Calculated properties

r2SCAN+D3(BJ) gives Hf2TiSe4Te2 [P3m1] (+4.5% shear strain between [11-20] and [0001]) an average nearest-neighbour interatomic distance of 2.670 Å, a shortest Hf–neighbor distance in the first coordination shell of 2.640 Å and a largest Hf–ligand distance in the first coordination shell of 2.870 Å.

r2SCAN+SOC gives Mg₂LaPt₂ [I4/mmm] an atomic volume of 21.1 Å³/atom.

OFR2 gives ZrReSi [P6̄2m] (remark: doubtful: it includes the strain energy of another functional's geometry) a formation energy from the elements of -0.79 eV per atom.

GGA-PBEsol gives MgAl2Se2S2 [P2] a formation energy from the elements of -1.06 eV per atom.